Within DFT (PBE), SiGe (P63/mmc) is found to have an electronic density of states near the Fermi level (within about 0.2 eV) of 0.368 states/eV per atom and a ΔE (vs. P3m1 phase) of 311.4 meV atom⁻¹.
Within PBEsol+D3(BJ), InAgSe (P4/mmm) (external pressure of 15 GPa) is found to have an electronic density of states near the Fermi level (within about 0.2 eV) of 0.341 states/eV per atom and an average vF of 8.333 10⁵ m/s.
Fe3Co2Ni (P4/mmm) (-3.6% biaxial strain in the (001) plane, other dimensions held) was studied in DFT (r2SCAN), where its electronic density of states near the Fermi level (within about 0.2 eV) equals 0.815 states/eV per atom, its spin polarization near EF equals -66.55 % and its largest atomic spin magnetic moment equals 2.902 μB.
Within WC, Pt2GeSi (Pmm2) is found to have an electronic density of states near the Fermi level (within about 0.2 eV) of 0.535 states/eV per atom and an average vF of 5.646 10⁵ m/s.
Within optB88-vdW, Pt4SiGe3 (Pm) is found to have an electronic density of states near the Fermi level (within about 0.2 eV) of 0.264 states/eV per atom.
Within DFT (PBEsol), AgCu2Al3 (P2/m) is found to have an electronic density of states near the Fermi level (within about 0.2 eV) of 0.315 states/eV per atom.
Within DFT (PBEsol), Pt2GaBi (Pmmn) (-3% biaxial strain in the (001) plane, other dimensions held) is found to have an electronic density of states near the Fermi level (within about 0.2 eV) of 0.361 states/eV per atom, a strain energy Es of 40.33 meV atom⁻¹ and a mean in-plane stress (negative in compression) of -11.78 GPa.
Within DFT (PBE), NbO2 (niobium dioxide) (I41/amd) (biaxial ε∥ = -0.5%, (001) plane) is found to have an electronic density of states near the Fermi level (within about 0.2 eV) of 0.254 states/eV per atom, a strain energy Es of 1.363 meV atom⁻¹ and a mean in-plane stress (negative in compression) of -3.451 GPa.
Within DFT (PBEsol), a sheet of FeS (-1.5% uniaxial strain in its plane, at right angles to a shortest lattice vector) is found to have an electronic density of states near the Fermi level (within about 0.2 eV) of 0.511 states/eV per atom, a strain energy Es of 0.906 meV atom⁻¹ and a uniaxial stress (tension positive) of -0.622 N/m.
Within WC, ZnAl (Pm-3m) (on the lattice of ZnRh) is found to have an electronic density of states near the Fermi level (within about 0.2 eV) of 0.307 states/eV per atom and an average vF of 16.26 10⁵ m/s.
Within DFT (LDA), Mg2TiMnO6 (P4/mmm) (remark: not the ground state; doubtful) is found to have an electronic density of states near the Fermi level (within about 0.2 eV) of 0.095 states/eV per atom and a spin polarization near EF of 69.56 %.
Within DFT (PBE), MoNiP (P-62m) (on the lattice of MnNiP) is found to have an electronic density of states near the Fermi level (within about 0.2 eV) of 0.709 states/eV per atom.